Computed values

the rearranged hydroxylated (OH-terminated) hexagonal La2O3(0001) surface at an adsorbed HF coverage of 1.7 nm⁻² (surface unit cell of 1.20 nm²) was studied in r2SCAN+rVV10 (remark: a rebuilt layer, which a real surface needn't reach; from a provisional projection), where its baseline mean ICOHP per surviving O–La back bond, prior to modification, surface O that goes on to bond 1 added H equals -4.83 eV and its avg. ICOHP (O–La back bonds, intact), after modification, surface O bound to 1 added H equals -2.82 eV.